[VF3(H2O)3]+ in water, doublet state, octahedral geometry
functional: B3LYP-D4/C-PCM with 12 explicit outer waters
V–F bond length (avg.): 1.810 Å
mean V–O(H2O) bond length: 1.983 Å
number of H-bonds donated to outer-shell waters: 6
total number of HBs accepted from the outer solvating waters: 2

[VOF4(H2O)]²⁻ in aqueous solution, doublet state, octahedral geometry
functional: B3LYP-D4/C-PCM with 12 explicit outer waters
V–F bond length (avg.): 1.942 Å
mean V–O(oxido) bond length: 1.600 Å
mean V–O(H2O) bond length: 2.433 Å
number of H-bonds donated to outer-shell waters: 2
total number of HBs accepted from the outer solvating waters: 9

[VF2(H2O)4]+ in water, six-coordinate octahedral, total spin 1
functional: B3LYP-D4/C-PCM with 12 explicit outer waters
V–F bond length (avg.): 1.888 Å
mean V–O(H2O) bond length: 2.062 Å
number of H-bonds donated to outer-shell waters: 8
total number of HBs accepted from the outer solvating waters: 3

[VOF(H2O)4]+ in water, doublet state, octahedral geometry
functional: B3LYP-D4/C-PCM with 12 explicit outer waters
V–F bond length (avg.): 1.890 Å
mean V–O(oxido) bond length: 1.591 Å
mean V–O(H2O) bond length: 2.125 Å
number of H-bonds donated to outer-shell waters: 8
total number of HBs accepted from the outer solvating waters: 3

water-solvated [VF3(OH)(H2O)2] complex, doublet state, octahedral geometry
functional: B3LYP-D4/C-PCM with 12 explicit outer waters
remark: a species often fell apart among outer waters
V–F bond length (avg.): 1.809 Å
d_avg(V–OH): 1.810 Å
mean V–O(H2O) bond length: 2.131 Å
number of H-bonds donated to outer-shell waters: 5
total number of HBs accepted from the outer solvating waters: 3